DFT results

Q: What does r2SCAN+U and HSE06 give for monoclinic Au<sub>2</sub>MnF<sub>8</sub> (space group P2<sub>1</sub>/c, No. 14)?
A: The static dielectric constant ε<sub>0</sub> is 5.7.

Q: What does r2SCAN and r2SCAN+rVV10 give for monoclinic SrGeSe<sub>3</sub> (space group C2/m, No. 12)?
A: The static dielectric constant ε<sub>0</sub> is 12.2.

Q: What does r2SCAN meta-GGA give for Ag3SbS4 (space group Pmn21)?
A: The static dielectric constant ε<sub>0</sub> is 10.5.

Task: estimate the PBEsol+U result for Sr2RuIrO6 (space group R-3).
Answer: static dielectric constant ε<sub>0</sub> 44.9